Computed values

Q: What does PBEsol on r²SCAN geometries give for aluminum in place of an iridium atom in amorphous Ir45Ta55 (site-averaged) (remark: not checked against measurements; a learned potential made the glass; only 2 sites gave a value)?
A: The substitution energy (against bulk Al and bulk Ir) is 0.07 eV.

Task: estimate the r²SCAN on HSE06 geometries result for a vacancy of As in zinc-blende GaAs [F-43m] (charge +2, spin 1/2, about C3v symmetry, nucleus: Ga with 4 As at 2.45 to 2.49 Å, 3.84 Å from the atom with the most spin, mean of 6 alike) (remark: this charge is never the stable one).
Answer: net spin on the atom (in its Voronoi cell) 0.007 electrons

Task: estimate the scalar-relativistic LDA result for an isolated pair of neutral Cu and Mo atoms (lowest electronic state found, relative to the separate atoms) (remark: not checked against measurements).
Answer: interaction energy (0.7 Å apart) 555.0 eV, interaction energy (0.8 Å apart) 316.9 eV, interaction energy (0.9 Å apart) 189.3 eV, interaction energy (1 Å apart) 116.1 eV, interaction energy (1.1 Å apart) 71.71 eV and interaction energy (1.2 Å apart) 44.26 eV

Task: estimate the RPBE//rev-vdW-DF2 result for the reaction CH3CH(CH2)CH3* → CH3CH(CH)CH3* + H* on Al/Ni-terminated NiAl(110) (remark: not checked against measurements).
Answer: reaction energy (each species adsorbed separately) 0.46 eV